Computed values

We ran r²SCAN with HSE06 band edges on Ga4SnO7 [Pmn21] and found that its p-type pinning energy E_pin(p) − E_VBM is 1.37 eV and its EC − EF at the n-type dopability limit is 0.65 eV.
We ran r²SCAN+rVV10 with HSE06 band edges on substitutional N on the S site in 1T-platinum disulphide [P-3m1] and found that its emission FWHM at 300 K for hole capture in charge state -1 is 0.29 eV.
We ran r²SCAN+rVV10 with HSE06 band edges on GaBi₃S₆ [Cmc2₁] and found that its p-type pinning energy E_pin(p) − E_VBM is 0.79 eV and its EC − EF at the n-type dopability limit is 0.49 eV.
When a native O interstitial in In₆PtGe₂O₉ [Fm-3m] is calculated with r²SCAN with HSE06 band edges, the emission FWHM at 300 K for hole capture in charge state -1 is 0.50 eV.
When an O monovacancy in calcium ferrite-type magnesium aluminium oxide [Pnma] (site 4c at 0.09 0.25 0.57, in the growth that favours it most) is calculated with r²SCAN with HSE06 band edges (remark: further charges may be stable), the energy of defect formation with the Fermi level at the gap centre is 0.21 eV.
We ran r2SCAN on a neutral Pd monovacancy in InPd₂Sr₂ [C2/c] (Pd-rich) and found that its unrelaxed defect formation energy is 1.65 eV and its net moment change is 0.0 μB.
When a Si-on-Zn antisite defect in monoclinic zinc metasilicate pyroxene (site 4e at 0 0.77 0.25) is calculated with HSE06 (remark: further charges may be stable), the transition level (0/+2) above Ev is 4.73 eV and the transition level (0/+2) below Ec is 0.81 eV.
When a random alloy of Bi2Te1.867Se1.133 [R-3m] is calculated with r²SCAN+rVV10, the heat of mixing is 12.5 meV atom⁻¹, the regular-solution coefficient of the mixing energy is 0.089 eV per shared site, the ρ is 7.52 g/cc and the V/V_Vegard − 1 is 0.7 %.
We ran r2SCAN on the (001) facet of barium metaniobate [Pmma] (terminated by a half-occupied layer of O, with O beneath, from the bulk band edges) and found that its EA is 4.57 eV.
When Li at an interstitial site in α-tristrontium phosphate (in the growth that favours it most) is calculated with r²SCAN with HSE06 band edges (remark: further charges may be stable), the formation energy (charge +1, Fermi level at VBM) is -2.45 eV.
We ran DD-RSH-CAM on a native Ga interstitial in rhombohedral gallium(III) fluoride and found that its transition level (+1/+3) above Ev is 8.43 eV and its transition level (+1/+3) below Ec is 3.65 eV.
We ran r2SCAN on the (11-1) facet of α-gadolinium metaborate (terminated by B (out of BO), with a half-occupied layer of O, B, O (out of BO) and O beneath) and found that its E_surf is 1.05 J m-2.
When a H monovacancy in LiCl·H₂O [Cmcm] (in the growth that favours it most) is calculated with r²SCAN with HSE06 band edges, the energy of defect formation with the Fermi level at the gap centre is 0.25 eV.
We ran HSE06 on the (0001) facet of AlFe₄VSi₂ [R-3m] (Al-terminated, with Fe beneath, from the bulk band edges) and found that its EA is 3.32 eV.
When substitutional Hf on the Si site next to substitutional Al on the Si site in alpha-quartz silicon(IV) oxide [P3₂21] is calculated with HSE06 (remark: the host may rearrange around Al_Si–Hf_Si(+1); shallow levels aren't counted), the highest stable charge state is 1 e.
We ran HSE06 on substitutional Li on the Be site next to substitutional B on the Be site in wurtzite beryllium monoxide and found that its metastable acceptor level (-1/0) above Ev is 8.59 eV, its metastable acceptor level (-1/0) below Ec is 0.99 eV, its metastable double acceptor level (-2/-1) above Ev is 7.28 eV, its metastable double acceptor level (-2/-1) below Ec is 2.29 eV, its metastable triple acceptor level (-3/-2) above Ev is 9.40 eV and its metastable triple acceptor level (-3/-2) below Ec is 0.17 eV.
When substitutional Mg on the Al site in AlGaAg₂Se₄ [I-4] (in the growth that favours it most) is calculated with r²SCAN+rVV10 with HSE06 band edges (remark: further charges may be stable), the formation energy (charge +1, Fermi level at VBM) is 1.41 eV and the formation energy (charge -1, Fermi level at VBM) is 1.25 eV.
We ran r²SCAN with HSE06 band edges on substitutional N on the Se site in ZnCu₂SiSe₂S₂ [C2] (in the growth that favours it most) (remark: further charges may be stable) and found that its energy of defect formation with the Fermi level at the gap centre is 2.42 eV.
We ran HSE06 on a Si monovacancy next to substitutional P on the C site in 4H-carborundum [P6₃mc] (remark: P_C–v_Si can rearrange into a lower defect) and found that its triple acceptor level (-3/-2) above Ev is 2.77 eV and its triple acceptor level (-3/-2) below Ec is 0.37 eV.
We ran DD-RSH-CAM on substitutional Li on the Zn site in ZnCd₂Te₂Se [Cmc2₁] and found that its acceptor level (-1/0) above Ev is 0.06 eV and its acceptor level (-1/0) below Ec is 2.14 eV.
We ran r²SCAN+U on the (010) surface of Fe(SeO3)F [P21/c] (ending in F (out of O2F) over half a plane of Fe, Se, O, O2F, 2 O (out of O2F) and O) and found that its sphere-integrated magnetisation of the outermost iron atoms is 3.71 μB.
We ran r²SCAN+rVV10 on RhTaTe₂ [P2₁/c] and found that its ΔHf is -0.45 eV per atom.
When substitutional Sn on the Bi site in BiPdDy [F-43m] (in the growth that favours it most) is calculated with r²SCAN with HSE06 band edges (remark: Its formation energy is below zero at every Fermi level, so either the crystal takes up this defect in bulk, or a competing phase that would limit it isn't listed), the formation energy (charge 0, Fermi level at VBM) is -0.26 eV and the formation energy (charge -1, Fermi level at VBM) is -0.25 eV.
When a neutral O vacancy in MnCl2·H2O [Pnma] (O-rich) is calculated with r²SCAN+U+rVV10, the net moment change is 0.0 μB.
When the (001) facet of inverse perovskite Ba₃SiO (terminated by 2 Ba, with Ba beneath, from the bulk band edges) is calculated with HSE06, the EA is 1.18 eV.
We ran HSE06 on a randomly substituted solid solution of MgₓCa₁₋ₓCN₂ (x = 0.233) [R-3m] and found that its calculated SOC-corrected band gap is 4.88 eV, its calculated min. direct Eg (sampled k-points) is 5.68 eV and its calculated band gap bowing parameter is 0.58 eV.
We ran HSE06 on PdSe2 [R-3m] and found that its calculated bandgap in the monolayer limit is 1.08 eV.
We ran r²SCAN+rVV10 with HSE06 band edges on interstitial Hg in Na4HgP2 [R-3m] and found that its zero-phonon energy for electron capture at a centre of charge +2 is 1.23 eV, its structural relaxation energy after a defect of charge +2 captures an electron is 0.61 eV, its emission peak energy for radiative electron capture in charge state +2 is 0.62 eV and its emission linewidth at 300 K for electron capture by the +2 charge state is 0.42 eV.
When a Se monovacancy in Re₆Se₇I₄ [R3c] (site 18b at 0.07 0.37 0.17, in equilibrium with the phases into which the crystal would decompose) is calculated with r²SCAN+rVV10 with HSE06 band edges, the energy of defect formation with the Fermi level at the gap centre is 1.78 eV.
When substitutional Si on the B site in CuBSeS [Cc] is calculated with HSE06, the transition level (-1/+1) above Ev is 1.90 eV and the transition level (-1/+1) below Ec is 0.48 eV.
We ran r2SCAN on the (010) facet of WCaON₂ [Pmc2₁] (O-terminated, with Ca beneath, from the bulk band edges) and found that its VBM depth below vacuum is 5.05 eV.
We ran r2SCAN on the (111) facet of CdPr [Pm-3m] (terminated by a half-occupied layer of Cd, with Pr beneath) and found that its direction-averaged surface stress (tensile positive) is 0.9 N/m.